| crystal | space group | functional | result |
|---|---|---|---|
| sulvanite-type Cu3TaTe4 | - | HSE | computed electronic band gap 1.7 eV |
| Mg2Ag5Cd5 | #12 | r²SCAN | energy above the lowest-energy combination of other phases 15 meV per atom; N(E_F) 0.23 per eV per atom |